Within HSE06+BSE, tetragonal perovskite SnSrO₃ (ε = -3.6% along [110], all other strain components zero) is found to have a reflectance at 589 nm of 11.23 % and a refractive index at 589 nm of 2.008.
Hg4Se3S (Cm) was studied in r2SCAN+D4 (remark: doubtful: the cells may differ in a second way, such as a distortion that only some of them made, so their differences needn't come from the stated change), where its reflectance at 589 nm equals 30.12 %.
Within PBEsol, hexagonal Al₃Hg₂IrHf₃ (P-62m) (at 12 GPa) is found to have a reflectance at 589 nm of 49.17 %, a refractive index at 589 nm of 3.683, an extinction coefficient at 589 nm of 2.655, a refractive index at 193 nm of 1.732 and an extinction coefficient at 193 nm of 2.380.
Within r²SCAN, orthorhombic MnLiSbO (Pmma) (lattice parameters set to LiMnAsO values) is found to have a reflectance at 589 nm of 49.79 %, a refractive index at 589 nm of 3.408, an extinction coefficient at 589 nm of 2.779, a refractive index at 193 nm of 1.433 and an extinction coefficient at 193 nm of 1.282.
Cu6Sn2BiSb (P-6m2) was studied in OFR2, where its reflectance at 589 nm equals 72.82 %, its refractive index at 589 nm equals 1.957, its refractive index at 193 nm equals 0.861 and its extinction coefficient at 193 nm equals 2.085.
Within N12-SX, tetragonal SnMgS₂ (P4/nmm) (lattice parameters set to MgSnSe₂ values) is found to have a reflectance at 589 nm of 35.51 %, a refractive index at 589 nm of 3.892, a refractive index at 193 nm of 1.983 and an extinction coefficient at 193 nm of 1.705.
tetragonal FeTa₄P (P4/mcc) was studied in SOGGA, where its reflectance at 589 nm equals 55.74 %, its refractive index at 589 nm equals 4.427, its extinction coefficient at 589 nm equals 3.249, its refractive index at 193 nm equals 2.029 and its extinction coefficient at 193 nm equals 2.594.
Within r²SCAN, rhombohedral Co₃Ta (R-3m) is found to have a reflectance at 589 nm of 59.69 %, a refractive index at 589 nm of 5.363, an extinction coefficient at 589 nm of 3.567, a refractive index at 193 nm of 1.330 and an extinction coefficient at 193 nm of 2.549.
Within r²SCAN, tetragonal WZr₂Si₂ (P4/mbm) is found to have a reflectance at 589 nm of 51.41 %, a refractive index at 589 nm of 3.596, an extinction coefficient at 589 nm of 2.912, a refractive index at 193 nm of 2.399 and an extinction coefficient at 193 nm of 2.166.
Within r²SCAN, cubic Zn₂AgHf (Fm-3m) is found to have a reflectance at 589 nm of 47.73 %, a refractive index at 589 nm of 2.631, an extinction coefficient at 589 nm of 2.637, a refractive index at 193 nm of 1.578 and an extinction coefficient at 193 nm of 2.056.
tetragonal Pd₅YS (P4/mmm) was studied in BEEF-vdW, where its reflectance at 589 nm equals 47.33 %, its refractive index at 589 nm equals 2.955, its extinction coefficient at 589 nm equals 2.608, its refractive index at 193 nm equals 1.318 and its extinction coefficient at 193 nm equals 1.909.
tetragonal BiNiPbF (P4/nmm) (ε = +1.5% along [001], all other strain components zero) was studied in r²SCAN, where its reflectance at 589 nm equals 48.44 %, its refractive index at 589 nm equals 3.019, its extinction coefficient at 589 nm equals 2.696, its refractive index at 193 nm equals 1.058 and its extinction coefficient at 193 nm equals 1.709.